Relaxed structures from a DFT study of Al(CH3)3 adsorbed on Al-terminated RuAl(100) precovered with 11.2 CO per nm²

They can include metastable forms and reference structures, such as a clean host or a free molecule. Learned potentials proposed many of the starting structures, and made any amorphous part.

A slab (Al49C15H9O12Ru36), relaxed in rev-vdW-DF2 with the first 48 atoms held:
121
Lattice="10.7907 0 0 -4.1503 9.9606 0 0 0 32.5" pbc="T T F"
Al 0 0 6
Al 4.15 0.83 6
Al 8.3 1.66 6
Al 1.66 2.49 6
Al 5.81 3.32 6
Al -0.83 4.15 6
Al 3.32 4.98 6
Al 7.471 5.81 6
Al 0.83 6.64 6
Al 4.98 7.471 6
Al -1.66 8.3 6
Al 2.49 9.131 6
Ru 2.075 0.415 7.496
Ru 6.225 1.245 7.496
Ru -0.415 2.075 7.496
Ru 3.735 2.905 7.496
Ru 7.886 3.735 7.496
Ru 1.245 4.565 7.496
Ru 5.395 5.395 7.496
Ru -1.245 6.225 7.496
Ru 2.905 7.056 7.496
Ru 7.055 7.886 7.496
Ru 0.415 8.716 7.496
Ru 4.565 9.546 7.496
Al 0 0 8.993
Al 4.15 0.83 8.993
Al 8.3 1.66 8.993
Al 1.66 2.49 8.993
Al 5.81 3.32 8.993
Al -0.83 4.15 8.993
Al 3.32 4.98 8.993
Al 7.471 5.81 8.993
Al 0.83 6.64 8.993
Al 4.98 7.471 8.993
Al -1.66 8.3 8.993
Al 2.49 9.131 8.993
Ru 2.075 0.415 10.489
Ru 6.225 1.245 10.489
Ru -0.415 2.075 10.489
Ru 3.735 2.905 10.489
Ru 7.886 3.735 10.489
Ru 1.245 4.565 10.489
Ru 5.395 5.395 10.489
Ru -1.245 6.225 10.489
Ru 2.905 7.056 10.489
Ru 7.055 7.886 10.489
Ru 0.415 8.716 10.489
Ru 4.565 9.546 10.489
Al 0.001 0.001 11.981
Al 4.15 0.83 11.981
Al 8.301 1.66 11.982
Al 1.66 2.49 11.982
Al 5.81 3.32 11.981
Al -0.83 4.15 11.982
Al 3.32 4.98 11.981
Al 7.471 5.81 11.981
Al 0.83 6.64 11.982
Al 4.98 7.471 11.981
Al -1.66 8.301 11.981
Al 2.49 9.131 11.981
Ru 2.075 0.415 13.507
Ru 6.225 1.245 13.506
Ru -0.415 2.075 13.508
Ru 3.735 2.905 13.507
Ru 7.885 3.735 13.507
Ru 1.245 4.565 13.507
Ru 5.396 5.396 13.505
Ru -1.245 6.225 13.506
Ru 2.906 7.055 13.505
Ru 7.054 7.885 13.505
Ru 0.415 8.715 13.506
Ru 4.566 9.545 13.505
Al 0 -0.001 14.857
Al 4.151 0.83 14.858
Al 8.3 1.659 14.857
Al 1.66 2.49 14.858
Al 5.81 3.321 14.857
Al -0.831 4.15 14.858
Al 3.321 4.981 14.854
Al 7.47 5.811 14.856
Al 0.83 6.64 14.857
Al 4.98 7.47 14.861
Al -1.661 8.3 14.854
Al 2.491 9.13 14.854
C 10.778 0.016 16.87
C 4.164 0.819 16.874
C 8.28 1.659 16.873
C 1.676 2.492 16.874
C 5.794 3.324 16.872
C -0.829 4.138 16.874
C 3.315 5.007 16.866
C 7.473 5.798 16.87
C 0.814 6.638 16.873
C 5.011 7.473 16.871
C -1.669 8.306 16.869
C 2.501 9.104 16.866
O 10.769 0.029 18.021
O 4.17 0.813 18.024
O 8.271 1.661 18.024
O 1.683 2.493 18.025
O 5.789 3.323 18.023
O -0.828 4.132 18.025
O 3.304 5.018 18.017
O 7.473 5.786 18.021
O 0.808 6.638 18.024
O 5.029 7.475 18.027
O -1.664 8.31 18.019
O 2.498 9.091 18.017
H 5.335 4.976 20.357
H 4.28 9.831 20.39
H -2.924 7.155 20.474
H -3.303 8.896 20.476
H 3.687 5.479 20.807
H 2.988 8.676 20.804
Al 5.322 7.511 20.912
C 7.243 7.931 20.942
C 4.754 5.632 21.024
C 4.019 8.979 21.038
H 4.93 5.257 22.048
H -3.218 8.001 21.995
H 4.011 9.372 22.07

A slab (Al49C15H9O12Ru36), relaxed in rev-vdW-DF2 with the first 48 atoms held:
121
Lattice="10.7907 0 0 -4.1503 9.9606 0 0 0 32.5" pbc="T T F"
Al 0 0 6
Al 4.15 0.83 6
Al 8.3 1.66 6
Al 1.66 2.49 6
Al 5.81 3.32 6
Al -0.83 4.15 6
Al 3.32 4.98 6
Al 7.471 5.81 6
Al 0.83 6.64 6
Al 4.98 7.471 6
Al -1.66 8.3 6
Al 2.49 9.131 6
Ru 2.075 0.415 7.496
Ru 6.225 1.245 7.496
Ru -0.415 2.075 7.496
Ru 3.735 2.905 7.496
Ru 7.886 3.735 7.496
Ru 1.245 4.565 7.496
Ru 5.395 5.395 7.496
Ru -1.245 6.225 7.496
Ru 2.905 7.056 7.496
Ru 7.055 7.886 7.496
Ru 0.415 8.716 7.496
Ru 4.565 9.546 7.496
Al 0 0 8.993
Al 4.15 0.83 8.993
Al 8.3 1.66 8.993
Al 1.66 2.49 8.993
Al 5.81 3.32 8.993
Al -0.83 4.15 8.993
Al 3.32 4.98 8.993
Al 7.471 5.81 8.993
Al 0.83 6.64 8.993
Al 4.98 7.471 8.993
Al -1.66 8.3 8.993
Al 2.49 9.131 8.993
Ru 2.075 0.415 10.489
Ru 6.225 1.245 10.489
Ru -0.415 2.075 10.489
Ru 3.735 2.905 10.489
Ru 7.886 3.735 10.489
Ru 1.245 4.565 10.489
Ru 5.395 5.395 10.489
Ru -1.245 6.225 10.489
Ru 2.905 7.056 10.489
Ru 7.055 7.886 10.489
Ru 0.415 8.716 10.489
Ru 4.565 9.546 10.489
Al 0.001 0.001 11.981
Al 4.15 0.83 11.982
Al 8.301 1.66 11.982
Al 1.66 2.49 11.982
Al 5.81 3.32 11.982
Al -0.83 4.15 11.982
Al 3.32 4.98 11.981
Al 7.471 5.81 11.981
Al 0.83 6.64 11.982
Al 4.98 7.471 11.981
Al -1.66 8.301 11.981
Al 2.49 9.131 11.981
Ru 2.075 0.415 13.507
Ru 6.225 1.245 13.507
Ru -0.415 2.075 13.508
Ru 3.735 2.905 13.507
Ru 7.885 3.735 13.507
Ru 1.244 4.565 13.507
Ru 5.396 5.396 13.505
Ru -1.245 6.225 13.506
Ru 2.906 7.056 13.505
Ru 7.054 7.885 13.505
Ru 0.415 8.715 13.507
Ru 4.566 9.545 13.505
Al 0 -0.001 14.857
Al 4.151 0.83 14.858
Al 8.3 1.659 14.856
Al 1.66 2.49 14.858
Al 5.81 3.321 14.857
Al -0.831 4.15 14.858
Al 3.321 4.981 14.853
Al 7.47 5.811 14.856
Al 0.83 6.64 14.857
Al 4.98 7.47 14.861
Al -1.661 8.3 14.854
Al 2.491 9.131 14.854
C 10.781 0.014 16.871
C 4.162 0.818 16.874
C 8.282 1.666 16.872
C 1.674 2.491 16.874
C 5.791 3.325 16.873
C -0.828 4.144 16.874
C 3.314 5.005 16.865
C 7.468 5.796 16.869
C 0.817 6.64 16.873
C 5.009 7.475 16.871
C -1.668 8.301 16.869
C 2.502 9.107 16.867
O 10.775 0.025 18.022
O 4.166 0.811 18.025
O 8.273 1.673 18.022
O 1.68 2.492 18.025
O 5.783 3.327 18.024
O -0.827 4.14 18.025
O 3.303 5.013 18.016
O 7.466 5.782 18.021
O 0.813 6.641 18.024
O 5.026 7.478 18.027
O -1.664 8.303 18.02
O 2.499 9.095 18.018
H 4.453 9.955 20.319
H 5.132 5.035 20.417
H 7.823 7.01 20.504
H -3.212 8.775 20.455
H 3.516 5.687 20.79
H 3.077 8.931 20.799
Al 5.308 7.578 20.909
C 7.257 7.844 20.945
C 4.584 5.756 21.045
C 4.134 9.153 21.004
H -3.208 7.92 21.999
H 4.181 9.584 22.02
H 4.688 5.397 22.085

A slab (Al49C15H9O12Ru36), relaxed in rev-vdW-DF2 with the first 48 atoms held:
121
Lattice="10.7907 0 0 -4.1503 9.9606 0 0 0 32.5" pbc="T T F"
Al 0 0 6
Al 4.15 0.83 6
Al 8.3 1.66 6
Al 1.66 2.49 6
Al 5.81 3.32 6
Al -0.83 4.15 6
Al 3.32 4.98 6
Al 7.471 5.81 6
Al 0.83 6.64 6
Al 4.98 7.471 6
Al -1.66 8.3 6
Al 2.49 9.131 6
Ru 2.075 0.415 7.496
Ru 6.225 1.245 7.496
Ru -0.415 2.075 7.496
Ru 3.735 2.905 7.496
Ru 7.886 3.735 7.496
Ru 1.245 4.565 7.496
Ru 5.395 5.395 7.496
Ru -1.245 6.225 7.496
Ru 2.905 7.056 7.496
Ru 7.055 7.886 7.496
Ru 0.415 8.716 7.496
Ru 4.565 9.546 7.496
Al 0 0 8.993
Al 4.15 0.83 8.993
Al 8.3 1.66 8.993
Al 1.66 2.49 8.993
Al 5.81 3.32 8.993
Al -0.83 4.15 8.993
Al 3.32 4.98 8.993
Al 7.471 5.81 8.993
Al 0.83 6.64 8.993
Al 4.98 7.471 8.993
Al -1.66 8.3 8.993
Al 2.49 9.131 8.993
Ru 2.075 0.415 10.489
Ru 6.225 1.245 10.489
Ru -0.415 2.075 10.489
Ru 3.735 2.905 10.489
Ru 7.886 3.735 10.489
Ru 1.245 4.565 10.489
Ru 5.395 5.395 10.489
Ru -1.245 6.225 10.489
Ru 2.905 7.056 10.489
Ru 7.055 7.886 10.489
Ru 0.415 8.716 10.489
Ru 4.565 9.546 10.489
Al 0 0 11.982
Al 4.15 0.83 11.981
Al 8.3 1.66 11.982
Al 1.66 2.489 11.981
Al 5.811 3.32 11.981
Al -0.83 4.15 11.982
Al 3.32 4.98 11.981
Al 7.471 5.81 11.981
Al 0.83 6.641 11.981
Al 4.981 7.471 11.981
Al -1.66 8.3 11.982
Al 2.49 9.13 11.982
Ru 2.075 0.414 13.507
Ru 6.225 1.245 13.507
Ru -0.415 2.075 13.507
Ru 3.736 2.906 13.505
Ru 7.886 3.735 13.506
Ru 1.246 4.565 13.505
Ru 5.394 5.395 13.505
Ru -1.245 6.225 13.507
Ru 2.906 7.055 13.505
Ru 7.056 7.886 13.507
Ru 0.415 8.716 13.507
Ru 4.565 9.545 13.508
Al 0 0 14.858
Al 4.15 0.831 14.857
Al 8.3 1.66 14.858
Al 1.661 2.49 14.854
Al 5.81 3.321 14.856
Al -0.83 4.15 14.857
Al 3.32 4.98 14.861
Al 7.47 5.81 14.854
Al 0.831 6.64 14.854
Al 4.98 7.47 14.857
Al -1.66 8.3 14.858
Al 2.49 9.13 14.857
C 0.015 0 16.874
C 4.134 0.834 16.872
C 8.303 1.65 16.874
C 1.654 2.514 16.866
C 5.813 3.306 16.869
C -0.844 4.149 16.873
C 3.353 4.98 16.871
C 7.464 5.813 16.868
C 0.843 6.614 16.867
C 4.97 7.482 16.871
C -1.646 8.289 16.874
C 2.472 9.132 16.872
O 0.022 0 18.025
O 4.129 0.834 18.023
O 8.305 1.644 18.025
O 1.644 2.523 18.017
O 5.814 3.293 18.021
O -0.849 4.149 18.024
O 3.372 4.98 18.027
O 7.469 5.816 18.019
O 0.842 6.601 18.018
O 4.963 7.493 18.022
O -1.64 8.282 18.025
O 2.464 9.136 18.023
H 3.61 2.492 20.384
H 2.75 7.38 20.356
H 6.229 4.556 20.512
H 5.92 6.311 20.456
H 1.979 3.067 20.808
H 1.413 6.291 20.804
Al 3.696 5.03 20.916
C 3.049 3.178 21.038
C 5.633 5.371 20.95
C 2.458 6.554 21.025
H 5.957 5.463 22.003
H 2.475 6.97 22.048
H 3.196 2.805 22.068

A slab (Al49C15H9O12Ru36), relaxed in rev-vdW-DF2 with the first 48 atoms held:
121
Lattice="10.7907 0 0 -4.1503 9.9606 0 0 0 32.5" pbc="T T F"
Al 0 0 6
Al 4.15 0.83 6
Al 8.3 1.66 6
Al 1.66 2.49 6
Al 5.81 3.32 6
Al -0.83 4.15 6
Al 3.32 4.98 6
Al 7.471 5.81 6
Al 0.83 6.64 6
Al 4.98 7.471 6
Al -1.66 8.3 6
Al 2.49 9.131 6
Ru 2.075 0.415 7.496
Ru 6.225 1.245 7.496
Ru -0.415 2.075 7.496
Ru 3.735 2.905 7.496
Ru 7.886 3.735 7.496
Ru 1.245 4.565 7.496
Ru 5.395 5.395 7.496
Ru -1.245 6.225 7.496
Ru 2.905 7.056 7.496
Ru 7.055 7.886 7.496
Ru 0.415 8.716 7.496
Ru 4.565 9.546 7.496
Al 0 0 8.993
Al 4.15 0.83 8.993
Al 8.3 1.66 8.993
Al 1.66 2.49 8.993
Al 5.81 3.32 8.993
Al -0.83 4.15 8.993
Al 3.32 4.98 8.993
Al 7.471 5.81 8.993
Al 0.83 6.64 8.993
Al 4.98 7.471 8.993
Al -1.66 8.3 8.993
Al 2.49 9.131 8.993
Ru 2.075 0.415 10.489
Ru 6.225 1.245 10.489
Ru -0.415 2.075 10.489
Ru 3.735 2.905 10.489
Ru 7.886 3.735 10.489
Ru 1.245 4.565 10.489
Ru 5.395 5.395 10.489
Ru -1.245 6.225 10.489
Ru 2.905 7.056 10.489
Ru 7.055 7.886 10.489
Ru 0.415 8.716 10.489
Ru 4.565 9.546 10.489
Al 0 0 11.981
Al 4.15 0.83 11.982
Al 8.3 1.661 11.981
Al 1.66 2.491 11.981
Al 5.811 3.321 11.982
Al -0.83 4.15 11.981
Al 3.32 4.98 11.982
Al 7.47 5.81 11.982
Al 0.83 6.641 11.981
Al 4.98 7.47 11.981
Al -1.66 8.3 11.981
Al 2.49 9.13 11.981
Ru 2.074 0.415 13.505
Ru 6.225 1.246 13.506
Ru -0.415 2.074 13.505
Ru 3.736 2.905 13.507
Ru 7.886 3.735 13.507
Ru 1.245 4.566 13.507
Ru 5.395 5.395 13.507
Ru -1.245 6.225 13.506
Ru 2.905 7.055 13.507
Ru 7.055 7.886 13.505
Ru 0.415 8.716 13.506
Ru 4.566 9.546 13.505
Al 0 0 14.861
Al 4.15 0.83 14.857
Al 8.301 1.659 14.856
Al 1.659 2.49 14.854
Al 5.811 3.32 14.858
Al -0.829 4.15 14.857
Al 3.32 4.98 14.858
Al 7.471 5.811 14.857
Al 0.83 6.641 14.858
Al 4.98 7.471 14.857
Al -1.661 8.301 14.854
Al 2.491 9.131 14.854
C 4.166 0.833 16.873
C 8.299 1.671 16.87
C 1.664 2.463 16.867
C 5.81 3.332 16.874
C -0.815 4.146 16.872
C 3.304 4.977 16.874
C 7.49 5.81 16.872
C 0.817 6.65 16.874
C 4.991 7.454 16.87
C -1.67 8.327 16.867
C 2.497 9.126 16.868
C 6.608 9.955 16.871
O 4.172 0.833 18.024
O 8.298 1.682 18.021
O 1.674 2.452 18.017
O 5.81 3.338 18.025
O -0.809 4.145 18.023
O 3.297 4.976 18.025
O 7.499 5.808 18.023
O 0.811 6.656 18.024
O 4.998 7.44 18.021
O -1.667 8.341 18.017
O 2.492 9.121 18.019
O 6.589 9.951 18.027
H -0.34 2.461 20.366
H 7.279 7.555 20.366
H 7.885 0.323 20.476
H 4.085 8.536 20.476
H 1.303 1.929 20.803
H -2.202 8.681 20.805
C 4.346 9.498 20.943
Al 6.274 9.885 20.91
C 0.234 1.793 21.027
C -3.241 8.393 21.028
H 4.017 9.431 21.996
H 0.072 2.167 22.054
H -3.248 7.985 22.054

A slab (Al49C15H9O12Ru36), relaxed in rev-vdW-DF2 with the first 48 atoms held:
121
Lattice="10.7907 0 0 -4.1503 9.9606 0 0 0 32.5" pbc="T T F"
Al 0 0 6
Al 4.15 0.83 6
Al 8.3 1.66 6
Al 1.66 2.49 6
Al 5.81 3.32 6
Al -0.83 4.15 6
Al 3.32 4.98 6
Al 7.471 5.81 6
Al 0.83 6.64 6
Al 4.98 7.471 6
Al -1.66 8.3 6
Al 2.49 9.131 6
Ru 2.075 0.415 7.496
Ru 6.225 1.245 7.496
Ru -0.415 2.075 7.496
Ru 3.735 2.905 7.496
Ru 7.886 3.735 7.496
Ru 1.245 4.565 7.496
Ru 5.395 5.395 7.496
Ru -1.245 6.225 7.496
Ru 2.905 7.056 7.496
Ru 7.055 7.886 7.496
Ru 0.415 8.716 7.496
Ru 4.565 9.546 7.496
Al 0 0 8.993
Al 4.15 0.83 8.993
Al 8.3 1.66 8.993
Al 1.66 2.49 8.993
Al 5.81 3.32 8.993
Al -0.83 4.15 8.993
Al 3.32 4.98 8.993
Al 7.471 5.81 8.993
Al 0.83 6.64 8.993
Al 4.98 7.471 8.993
Al -1.66 8.3 8.993
Al 2.49 9.131 8.993
Ru 2.075 0.415 10.489
Ru 6.225 1.245 10.489
Ru -0.415 2.075 10.489
Ru 3.735 2.905 10.489
Ru 7.886 3.735 10.489
Ru 1.245 4.565 10.489
Ru 5.395 5.395 10.489
Ru -1.245 6.225 10.489
Ru 2.905 7.056 10.489
Ru 7.055 7.886 10.489
Ru 0.415 8.716 10.489
Ru 4.565 9.546 10.489
Al 4.171 0.826 11.996
Al 8.284 1.655 11.996
Al 1.675 2.493 11.963
Al 5.815 3.298 11.979
Al -0.825 4.151 11.971
Al 3.304 4.961 11.962
Al 7.493 5.808 11.962
Al 0.827 6.647 11.981
Al 4.967 7.521 11.954
Al -1.651 8.295 11.976
Al 2.485 9.142 12.001
Al 6.616 9.954 11.97
Ru 5.38 5.468 13.399
Ru 2.047 0.401 13.463
Ru -0.383 2.077 13.475
Ru 3.741 2.882 13.517
Ru 7.893 3.724 13.507
Ru 1.258 4.557 13.498
Ru -1.243 6.218 13.492
Ru 2.915 7.034 13.49
Ru 7.041 7.881 13.492
Ru 0.428 8.728 13.544
Ru 4.537 9.568 13.546
Ru 6.215 1.268 13.993
Al 5.762 3.6 14.762
Al -0.812 4.16 14.845
Al 3.32 4.978 14.841
Al 7.471 5.821 14.834
Al 0.827 6.62 14.848
Al -1.681 8.275 14.837
Al -4.135 9.944 14.848
Al 3.928 0.759 14.924
Al 8.517 1.695 14.921
Al 1.653 2.492 14.853
Al 4.988 7.48 14.858
Al 2.522 8.954 14.935
C 6.134 1.592 15.804
C -0.921 4.358 16.841
C 3.742 4.78 16.803
C 7.087 5.435 16.775
C 1.078 6.473 16.842
C -1.675 7.844 16.805
C -3.867 9.86 16.84
C 3.699 0.609 16.942
C 8.725 1.668 16.945
O 6.048 1.958 16.943
C 1.536 2.646 16.858
C 5.023 7.513 16.865
C 2.491 9.021 16.957
O 3.942 4.624 17.927
O 6.937 5.197 17.894
O -1.656 7.622 17.936
O 1.493 2.731 18.005
O -0.987 4.464 17.986
O 1.189 6.374 17.985
O 5.061 7.545 18.022
O -3.737 9.812 17.985
O 3.516 0.501 18.07
O 8.897 1.669 18.079
O 2.474 9.028 18.105
H 2.826 6.633 20.298
H -3.086 7.788 20.308
H 3.781 9.864 20.414
H 9.676 0.272 20.456
H 7.207 6.087 20.492
H 3.998 5.341 20.657
Al 5.155 7.675 20.786
C 3.694 6.365 20.921
C 7.037 7.109 20.86
C 4.738 9.595 20.886
H 7.379 7.129 21.91
H 4.65 9.883 21.949
H 3.325 6.332 21.961
